Simulation summary

Calculations on an O atom (bonded to 1 In, 2 Ga and 1 Zn; 3.12 Å from the defect) at an O vacancy holding one H (charge +1; as H on metal; the missing O was bonded to 1 In, 1 Ga and 2 Zn; nearest metals Zn at 1.7 Å, Zn at 1.9 Å, Ga at 2.2 Å, In at 2.5 Å and Zn at 3.1 Å) in low-density a-InGaZnO4 (ρ = 4.75 g/cm³) with LAK on r2SCAN geometries (remark: such values missed their lab check; a learned potential made the glass) yield a quadrupole coupling C_Q of ¹⁷O of -3.35 MHz.